DFT results

Calculations on MgHgO2 in R-3m, No. 166 (pressure: 12 GPa) with HSE06 hybrid DFT yield a lattice parameter a of 3.075 Å, a length of lattice vector c of 17.87 Å, a calculated density of 8.749 g cm⁻³, a mean distance to the closest neighbouring atom of 1.980 Å and a volume change of -9.655 %.